Computed values

formula  symmetry  functional  mixing energy relative to BSb and BP in the F-43m structure [meV/atom]
tetragonal B2SbP  No. 115  PBE  142.4